Calculated properties

Q: What does hybrid DFT (HSE06) give for AuPdSn (F-43m, #216)?
A: The density of states within about 0.2 eV of the Fermi level is 0.374 states/eV per atom and the mean Fermi velocity is 11.76 10⁵ m/s.

Task: estimate the PBEsol+SOC result for Mg2EuAs2 (P-3m1, #164).
Answer: density of states within about 0.2 eV of the Fermi level 1.018 states/eV per atom, largest spin moment on one atom 6.537 μB and largest orbital moment on one atom, in size 0.301 μB

Task: estimate the DFT (r2SCAN) result for WN (P-62m) (on the lattice of TaN).
Answer: density of states within about 0.2 eV of the Fermi level 0.908 states/eV per atom, Drude plasma energy (mean over directions) 4.895 eV, Drude plasma energy (in the basal plane) 4.906 eV, Drude plasma energy (along c) 4.874 eV, resistivity times mean free path, ρλ (mean over directions) 8.253 10⁻¹⁶ Ω m² and resistivity times mean free path, ρλ (in the basal plane) 9.339 10⁻¹⁶ Ω m²

Q: What does DFT (r2SCAN) give for TiSi (titanium monosilicide) (P4/mmm, #123)?
A: The density of states within about 0.2 eV of the Fermi level is 0.481 states/eV per atom, the mean Fermi velocity is 5.138 10⁵ m/s, the Drude plasma energy (mean over directions) is 5.825 eV, the Drude plasma energy (in the basal plane) is 5.790 eV, the Drude plasma energy (along c) is 5.894 eV and the resistivity times mean free path, ρλ (mean over directions) is 9.716 10⁻¹⁶ Ω m².

Q: What does DFT (r2SCAN) give for La2PtSe (R-3m)?
A: The density of states within about 0.2 eV of the Fermi level is 0.601 states/eV per atom and the mean Fermi velocity is 2.814 10⁵ m/s.

Q: What does r²SCAN-L give for Ti2HfMoC4 (P2/m)?
A: The density of states within about 0.2 eV of the Fermi level is 0.382 states/eV per atom.

Task: estimate the optPBE-vdW result for SrAgLiGe2 (I-4m2, #119) (in the unit cell of SrAgCuGe2).
Answer: density of states within about 0.2 eV of the Fermi level 0.360 states/eV per atom

Task: estimate the rVV10 result for W2P3 (P6_3/mmc, #194).
Answer: density of states within about 0.2 eV of the Fermi level 0.757 states/eV per atom

Q: What does rSCAN give for VMnSi2 (F-43m, #216) (remark: doubtful)?
A: The density of states within about 0.2 eV of the Fermi level is 0.624 states/eV per atom, the mean Fermi velocity is 3.521 10⁵ m/s, the spin polarisation near the Fermi level is 44.77 % and the largest spin moment on one atom is 2.569 μB.

Task: estimate the hybrid DFT (HSE06) result for NbAuAl (P-6m2, #187).
Answer: density of states within about 0.2 eV of the Fermi level 0.466 states/eV per atom and mean Fermi velocity 3.300 10⁵ m/s

Task: estimate the DFT (PBEsol) result for PtAgCu2 (P2/m, #10).
Answer: density of states within about 0.2 eV of the Fermi level 0.352 states/eV per atom, mean Fermi velocity 7.073 10⁵ m/s, shear modulus (Hill average) 57.75 GPa, Young's modulus (Hill average) 156.5 GPa, Drude plasma energy (mean over directions) 6.351 eV and resistivity times mean free path, ρλ (mean over directions) 9.955 10⁻¹⁶ Ω m²

Task: estimate the hybrid DFT (HSE06) result for Hf2S (dihafnium sulfide) (P6_3/mmc, #194) ((10-10) in-plane biaxial strain of +1.2%) (remark: doubtful).
Answer: density of states within about 0.2 eV of the Fermi level 0.367 states/eV per atom

Task: estimate the DFT (r2SCAN) result for ZrPdTe4 (P-3m1, #164).
Answer: density of states within about 0.2 eV of the Fermi level 0.280 states/eV per atom, resistivity times mean free path, ρλ (mean over directions) 55.36 10⁻¹⁶ Ω m², resistivity times mean free path, ρλ (in the basal plane) 50.78 10⁻¹⁶ Ω m² and resistivity times mean free path, ρλ (along c) 67.55 10⁻¹⁶ Ω m²

Q: What does MS1 give for LiCu2BiS4 (I-42m, #121) ((001) in-plane biaxial strain of +0.75%)?
A: The density of states within about 0.2 eV of the Fermi level is 0.379 states/eV per atom.

Task: estimate the LAK result for LaSrPdAg (Amm2, #38).
Answer: density of states within about 0.2 eV of the Fermi level 0.785 states/eV per atom and mean Fermi velocity 4.228 10⁵ m/s

Q: What does DFT (LDA) give for ScRuRhGa (F-43m, #216)?
A: The density of states within about 0.2 eV of the Fermi level is 0.678 states/eV per atom, the mean Fermi velocity is 4.136 10⁵ m/s, the shear modulus (Hill average) is 82.42 GPa, the Young's modulus (Hill average) is 217.6 GPa, the elastic constant C11 is 306.8 GPa and the elastic constant C12 is 148.5 GPa.